| crystal | space group | theory | long-wavelength refractive index | ε∞ | 589 nm refractive index | Δn(λ → ∞) | birefringence at 589 nm | Abbe coefficient |
|---|---|---|---|---|---|---|---|---|
| C10H12Co2N2O10 | P2_1/c | r2SCAN+rVV10 shifted to the HSE06 gap | 1.66 | 2.74 | 1.69 | 0.069 | 0.080 | 25 |